Calculated properties

diffusion of the interstitial B along the Σ5 (310)[001] symmetric tilt grain boundary in fluorite NiSi2 | RPBE (remark: not checked against measurements; some host atoms leave their sites in the lowest form) | segregation energy referenced to the identical defect in bulk NiSi$_{2}$ (negative values favor segregation): -2.79 eV
diffusion of the Ni self-interstitial along the coincidence interface of Si-terminated NiSi2(111) with O-terminated α-quartz SiO2(0001), 7:4 surface unit cells, twist angle 19.1°, in-plane strain in SiO$_{2}$ of 2.4% and 2.4% | DFT-PBEsol (remark: the same calculation in r2SCAN missed its lab check; an idealized interface) | segregation energy referenced to the identical defect in bulk NiSi$_{2}$ (negative values favor segregation): -1.39 eV